Computed values

tetragonal AlIrSc2(110) surface [P4/mmm, tetragonal], slab thickness = 11.6 Å
functional: r2SCAN meta-GGA
work function φ: 4.05 eV

Hf5N4 [I4/m]
functional: mTASK
mean density of states in a window of roughly ±0.2 eV centred on EF: 0.375 states/eV per atom

pyrochlore iridate Y2Ir2O7
functional: r2SCAN meta-GGA
mean density of states in a window of roughly ±0.4 eV centred on EF: 0.414 states/eV per atom

monoclinic AgYCaS3(010) surface [P2_1/m, monoclinic], slab thickness = 7.8 Å
functional: HSE06 hybrid DFT
surface energy γ: 0.67 J m⁻²

orthorhombic Sn2Rh6Ti3Ge [Immm, orthorhombic]
functional: SG4
mean density of states in a window of roughly ±0.4 eV centred on EF: 0.526 states/eV per atom
formation energy referenced to the I4/mmm phases of TiRh2Sn and TiRh2Ge: 0.063 meV/atom

hexagonal AlZr3N2 [P6_3/mmc, hexagonal], O substituting for N, on 1 of 12 sublattice sites
functional: OFR2
mean density of states in a window of roughly ±0.4 eV centred on EF: 0.399 states/eV per atom

orthorhombic ZnHg2S3 [Cmc2_1, orthorhombic]
functional: rMS-RPBEl
calculated smallest direct gap: 0.528 eV

tetragonal ZnPt3V2(110) surface [P4/mmm, tetragonal], slab thickness = 3.8 Å
functional: DFT (PBEsol)
mean density of states in a window of roughly ±0.2 eV centred on EF: 1.123 states/eV per atom

tetragonal Al6NiIrRu4 [P4mm, tetragonal], neutral Ru vacancy (site 3 of 4), 48-atom supercell
functional: r²SCAN+SOC
mean density of states in a window of roughly ±0.4 eV centred on EF: 0.491 states/eV per atom

hexagonal In3PtPd2U3 [P-6, hexagonal]
functional: DFT (PBEsol)
mean density of states in a window of roughly ±0.4 eV centred on EF: 2.166 states/eV per atom
degree of spin polarisation around EF: 72.65 %
largest atomic spin magnetic moment: 1.984 μ_B
formation energy referenced to the P-62m phases of UPdIn and UPtIn: -15.11 meV/atom

orthorhombic AlLa3O [Cmcm, orthorhombic], Y substituting for La (15-fold site), on 1 of 18 sublattice sites
functional: r2SCAN meta-GGA
energy of substitution: -0.27 eV

tetragonal CuPt2Y [I4/mmm, tetragonal], Lu substituting for Y, on 1 of 8 sublattice sites
functional: r2SCAN meta-GGA
unit cell dimension a: 4.132 Å
c: 7.893 Å
mean dopant–neighbour distance over the 12 closest atoms: 2.854 Å
volume change per atom: -0.451 %

monoclinic Ni4Co3Fe2 [C2/m, monoclinic]
functional: r2SCAN meta-GGA
E_f: -0.06 eV/atom

orthorhombic HgCdOSe [Pca2_1, orthorhombic]
functional: GAM
mean density of states in a window of roughly ±0.4 eV centred on EF: 0.276 states/eV per atom

tetragonal Mo3Nb2Ta [P4/mmm, tetragonal], Ti substituting for Nb, on 1 of 8 sublattice sites
functional: r2SCAN meta-GGA
unit cell dimension a: 3.213 Å
c: 9.641 Å
mean dopant–neighbour distance over the 8 closest atoms: 2.782 Å
volume change per atom: -0.475 %

tetragonal Ir8Ta [I4/mmm, tetragonal]
functional: r2SCAN meta-GGA
mean atomic volume: 14.6 Å^3/atom

W2PtAl3 [R-3m]
functional: DFT (PBEsol)
elastic stiffness c33: 476.2 GPa
elastic stiffness c44: 121.5 GPa
Poisson's ratio (Hill): 0.247
speed of sound (longitudinal, polycrystalline): 5.545 km/s
speed of sound (shear waves, polycrystal): 3.215 km/s
Debye temperature from elastic wave velocities: 435.4 K

tetragonal Mn3Cr2V(101) surface [P4/mmm, tetragonal], slab thickness = 8.0 Å
functional: DFT-LDA
mean density of states in a window of roughly ±0.2 eV centred on EF: 1.161 states/eV per atom

CoN2O2I [Pnma], S substituting for N (site 1 of 2), 1 in 16
functional: rVV10
remark: doubtful: the cell isn't fully relaxed
total spin moment per cell: 1 μ_B
largest atomic spin magnetic moment: 0.258 μ_B

orthorhombic Zn2CdS3(100) surface [Imm2, orthorhombic], slab thickness = 9.7 Å
functional: DFT (PBEsol)
surface energy γ: 0.48 J m⁻²

orthorhombic ZnMg2HgTe4 [Pmm2, orthorhombic]
functional: WC
E_f: -0.50 eV/atom

tetragonal Sc2Y2Ge2N(100) surface [I4/mmm, tetragonal], slab thickness = 6.4 Å
functional: r2SCAN meta-GGA
avg. NN distance rNN: 2.475 Å
slab thickness between the outermost nuclei: 4.582 Å
minimum distance between any two atoms: 2.149 Å

CoAg [R-3m]
functional: DFT (PBEsol)
mean density of states in a window of roughly ±0.4 eV centred on EF: 1.121 states/eV per atom
degree of spin polarisation around EF: -74.48 %
largest atomic spin magnetic moment: 1.766 μ_B

tetragonal CuRhTi6(100) surface [I4/mmm, tetragonal], slab thickness = 4.3 Å
functional: r2SCAN meta-GGA
mean density of states in a window of roughly ±0.2 eV centred on EF: 1.251 states/eV per atom

coesite (silicon(IV) oxide) [C2/c, monoclinic]
functional: DFT-LDA
remark: doubtful: it includes the strain energy of another functional's geometry
E_f: -3.07 eV/atom
experiment: formation enthalpy -906.31 kJ/mol (coesite, 298 K)

trigonal ZnCdBa2O2S2 [P3m1, trigonal]
functional: r2SCAN meta-GGA
calculated widest gap in the density of states around EF: 2.589 eV
calculated energy gap between occupied and unoccupied states: 2.589 eV

WPd2Ag [P4/mmm], (110) surface, 5.9 Å film
functional: EAM (force field)
surface energy γ: 1.59 J m⁻²

Na3InCl6 [R-3], Se substituting for Cl, 1 in 18
functional: DFT-LDA
total spin moment per cell: 1 μ_B
largest atomic spin magnetic moment: 0.836 μ_B

monoclinic sulfur(VI) oxide [P2_1/c, monoclinic], vanadium substituting for S, on 1 of 8 sublattice sites
functional: DFT (PBEsol)
total spin moment per cell: 1 μ_B
largest atomic spin magnetic moment: 0.744 μ_B

rhombohedral Hg3CdSe3Te [R3m, rhombohedral]
functional: r2SCAN meta-GGA
unit cell dimension a: 8.861 Å
c: 10.89 Å

hexagonal GaCu3CdMg [P6_3mc, hexagonal]
functional: optB86b-vdW
remark: doubtful: it includes the strain energy of another functional's geometry
E_f: -0.17 eV/atom

hexagonal perovskite Ru2Ba3NaO9, Sb substituting for Ru, on 1 of 4 sublattice sites
functional: SOGGA11-X
remark: not the ground state; doubtful
calculated widest gap in the density of states around EF: 1.577 eV
calculated energy gap between occupied and unoccupied states: 1.577 eV